Within r2SCAN, the (010) surface of MgPbS2 (Pmmn) (11.4 Å film) is found to have a surface energy of 0.14 J/m2.

Within CHGNet 0.3.0 (machine-learned potential), the (10-10) surface of NaInO2 (R-3m) (4.7 Å film) is found to have a surface energy of 1.19 J/m2.

Within PW91, the (10-10) hcp Ru surface (slab thickness = 7.0 Å) (remark: doubtful: it includes the strain energy of another functional's geometry) is found to have a surface energy of 2.86 J/m2.

Within SevenNet-l3i5 (machine-learned potential), the (100) ZrTiO₄ surface (Pmn2₁) (slab thickness = 5.8 Å) is found to have a surface energy of 0.29 J/m2.

The (001) surface of ZrTi2N3 (Immm) (13.9 Å film) was studied in PBEsol (remark: doubtful: it includes the strain energy of another functional's geometry), where its surface energy equals 3.11 J/m2.

Within PBEsol, the (100) surface of MnP-type NiSi (Pnma) (5.1 Å film) is found to have a surface energy of 2.40 J/m2.

Within EAM (force field), the (001) Al₂Cu surface (Immm) (slab thickness = 12.4 Å) is found to have a surface energy of 1.11 J/m2.

Within PBE+D3, the (110) rutile-type SiO₂ surface (slab thickness = 15.0 Å) (remark: doubtful: it includes the strain energy of another functional's geometry) is found to have a surface energy of 1.65 J/m2. In experiments on SiO2 (phase not stated), the mean surface energy is 0.287 J/m².

the (11-20) SrLaGe₄ surface (P6/mmm) (slab thickness = 6.6 Å) was studied in PET-OMat-S (machine-learned potential), where its surface energy equals 0.51 J/m2.

Within PET-OMAD-S (machine-learned potential), the (001) face-centered cubic Tc surface (slab thickness = 3.9 Å) is found to have a surface energy of 3.15 J/m2.

Within PET-OMAD-S (machine-learned potential), the (11-20) HfTiSi₂ surface (R-3m) (slab thickness = 3.8 Å) is found to have a surface energy of 2.02 J/m2.

the (001) FeSi-type RuSi surface (P2₁3) (slab thickness = 9.4 Å) was studied in PBEsol, where its surface energy equals 2.39 J/m2.